Crystal & Space group & Method & Bulk modulus [GPa] \\
\hline
tetragonal InAuPd$_2$ & No. 123 & PET-OMat-S (machine-learned potential) & 136 \\